Simulation summary

| compound | symmetry | system | theory | result |
|---|---|---|---|---|
| CeZnGe | P63/mmc | - | SevenNet-l3i5 (machine-learned potential) | elastic constant C44 33.49 GPa; Poisson's ratio (Hill average) 0.289; longitudinal speed of sound in a polycrystal 3.957 km/s; transverse speed of sound in a polycrystal 2.156 km/s; elastic Debye temperature 254.9 K |
| ScInAl2N4 | P3m1 | - | PET-OMat-S (machine-learned potential) | elastic constant C44 66.87 GPa; Poisson's ratio (Hill average) 0.289; longitudinal speed of sound in a polycrystal 7.618 km/s; transverse speed of sound in a polycrystal 4.149 km/s; elastic Debye temperature 587.0 K |
| Zn₃InGaSe₆ | R3, no. 146 | - | SevenNet-0 (machine-learned potential) | elastic constant C44 15.47 GPa; Poisson's ratio (Hill average) 0.290; longitudinal speed of sound in a polycrystal 3.395 km/s; transverse speed of sound in a polycrystal 1.847 km/s; elastic Debye temperature 207.8 K |
| MnTiSb₂ | P-3m1, no. 164 | with the lattice vectors of MnHfSb₂ | PET-OMat-S (machine-learned potential) | elastic constant C44 61.00 GPa; Poisson's ratio (Hill average) 0.159; longitudinal speed of sound in a polycrystal 3.867 km/s; transverse speed of sound in a polycrystal 2.463 km/s; elastic Debye temperature 286.4 K |
| Fe₂Co₂Ga | R-3m, no. 166 | - | PET-OMat-S (machine-learned potential) | elastic constant C44 67.13 GPa; Poisson's ratio (Hill average) 0.302; longitudinal speed of sound in a polycrystal 5.607 km/s; transverse speed of sound in a polycrystal 2.986 km/s; elastic Debye temperature 436.6 K |
| Sr2PtPd3Ga4 | P-4m2 | - | PET-OMat-S (machine-learned potential) | elastic constant C44 28.88 GPa; Poisson's ratio (Hill average) 0.404; longitudinal speed of sound in a polycrystal 3.521 km/s; transverse speed of sound in a polycrystal 1.413 km/s; elastic Debye temperature 173.9 K |
| MnAu2 | I4/mmm | - | PET-OMat-S (machine-learned potential) | elastic constant C44 58.39 GPa; Poisson's ratio (Hill average) 0.400 |
| Ni₃CuAl₂ | P3m1, no. 156 | - | MACE-MPA-0 (machine-learned potential) | elastic constant C44 60.38 GPa; Poisson's ratio (Hill average) 0.326; longitudinal speed of sound in a polycrystal 5.707 km/s; transverse speed of sound in a polycrystal 2.900 km/s; elastic Debye temperature 420.7 K |
| VCu | Pm-3m, no. 221 | with the lattice vectors of VRu | r2SCAN | elastic constant C44 77.97 GPa; Poisson's ratio (Hill average) 0.393 |
| Ta₃MoCo₂Cu₂ | P4mm, no. 99 | - | SevenNet-l3i5 (machine-learned potential) | elastic constant C44 73.15 GPa; Poisson's ratio (Hill average) 0.405; longitudinal speed of sound in a polycrystal 4.368 km/s; transverse speed of sound in a polycrystal 1.744 km/s; elastic Debye temperature 242.7 K |
| Cs₆BiSbS₆ | R3m, no. 160 | - | PET-OMAD-S (machine-learned potential) | elastic constant C44 7.36 GPa; Poisson's ratio (Hill average) 0.329; longitudinal speed of sound in a polycrystal 1.885 km/s; transverse speed of sound in a polycrystal 0.952 km/s; elastic Debye temperature 96.03 K |
| InGa2BP4 | R3m | - | PBEsol | elastic constant C44 43.14 GPa; Poisson's ratio (Hill average) 0.271; Vickers hardness (empirical estimate) 7.143 GPa; longitudinal speed of sound in a polycrystal 5.971 km/s; transverse speed of sound in a polycrystal 3.349 km/s; elastic Debye temperature 414.8 K |
| BaAlSiF | P4/nmm, no. 129 | - | PET-MAD-S 1.6 (machine-learned potential) | elastic constant C44 36.75 GPa; Poisson's ratio (Hill average) 0.245; longitudinal speed of sound in a polycrystal 4.863 km/s; transverse speed of sound in a polycrystal 2.824 km/s; elastic Debye temperature 334.3 K |
| Ga₂AsBi | I-42d, no. 122 | - | optPBE-vdW | elastic constant C44 34.36 GPa; Poisson's ratio (Hill average) 0.245; longitudinal speed of sound in a polycrystal 3.613 km/s; transverse speed of sound in a polycrystal 2.099 km/s; elastic Debye temperature 226.8 K |
| CdGa2 | I4/mmm | on the lattice of InGa2 | r2SCAN | elastic constant C44 -1.80 GPa |
| Ni₁₀CuPd | P-6m2, no. 187 | - | EAM (force field) | elastic constant C44 49.21 GPa; Poisson's ratio (Hill average) 0.308; longitudinal speed of sound in a polycrystal 5.107 km/s; transverse speed of sound in a polycrystal 2.688 km/s; elastic Debye temperature 396.7 K |
| Pt₄Cu₃Sn | I4/mmm, no. 139 | - | MACE-MPA-0 (machine-learned potential) | elastic constant C44 73.12 GPa; Poisson's ratio (Hill average) 0.354; longitudinal speed of sound in a polycrystal 4.048 km/s; transverse speed of sound in a polycrystal 1.922 km/s; elastic Debye temperature 262.4 K |
| Mg₅HgSSe₅ | R3, no. 146 | - | PET-MAD-S 1.6 (machine-learned potential) | elastic constant C44 14.43 GPa; Poisson's ratio (Hill average) 0.344; longitudinal speed of sound in a polycrystal 4.229 km/s; transverse speed of sound in a polycrystal 2.059 km/s; elastic Debye temperature 231.8 K |
| BaRhWO₆ | P312, no. 149 | - | MACE-MPA-0 (machine-learned potential) | elastic constant C44 25.99 GPa; Poisson's ratio (Hill average) 0.326; longitudinal speed of sound in a polycrystal 4.334 km/s; transverse speed of sound in a polycrystal 2.204 km/s; elastic Debye temperature 292.2 K |
| GdCuO₂ | R-3m, no. 166 | - | SOGGA11 | elastic constant C44 15.43 GPa; largest spin moment on one atom 6.759 μB; Poisson's ratio (Hill average) 0.356 |
| Y₂PbC | P6₃/mmc, no. 194 | - | SevenNet-l3i5 (machine-learned potential) | elastic constant C44 41.50 GPa; Poisson's ratio (Hill average) 0.273; longitudinal speed of sound in a polycrystal 4.319 km/s; transverse speed of sound in a polycrystal 2.413 km/s; elastic Debye temperature 281.4 K |
| TiTaMoIr | F-43m | - | r2SCAN | elastic constant C44 99.70 GPa; Poisson's ratio (Hill average) 0.289; longitudinal speed of sound in a polycrystal 5.478 km/s; transverse speed of sound in a polycrystal 2.985 km/s; elastic Debye temperature 396.1 K |
| AlNbCN | P-6m2, no. 187 | - | PET-MAD-S 1.6 (machine-learned potential) | elastic constant C44 120.4 GPa; Poisson's ratio (Hill average) 0.237; longitudinal speed of sound in a polycrystal 8.556 km/s; transverse speed of sound in a polycrystal 5.025 km/s; elastic Debye temperature 772.1 K |
| Y₅SiS₄ | I4/m, no. 87 | - | PET-OMAD-S (machine-learned potential) | elastic constant C44 28.67 GPa; Poisson's ratio (Hill average) 0.277; longitudinal speed of sound in a polycrystal 5.652 km/s; transverse speed of sound in a polycrystal 3.141 km/s; elastic Debye temperature 376.6 K |